Simulation summary

compound & symmetry & method & remark & net magnetic moment μ [μ_B/atom] & lab value \\
\hline
LaRu4Sb12 & Im-3, No. 204 & DFT (r2SCAN) & - & 0.00 & - \\
arsenic(III) selenide & P21/c, No. 14 & HSE06+D3 & - & 0.00 & - \\
Li32Ta31MoO64 & Cm & DFT (r2SCAN) & the magnetic order is undecided & 0.01 & - \\
B2 FeCo & Pm-3m & OFR2 & - & 2.30 & saturation moment per atom 2.5 μB (0 K) \\
BiAlO3 & R3m, No. 160 & DFT (r2SCAN) & - & 0.00 & - \\
Ba2SrSc2O6 & I4/mmm, No. 139 & DFT (r2SCAN) & - & 0.00 & - \\
SrAg2SiS4 & I222 & DFT (r2SCAN) & - & 0.00 & - \\
Cs4PrSc3P8S28 & C2, No. 5 & HSEsol & 4f moments left out & 0.00 & - \\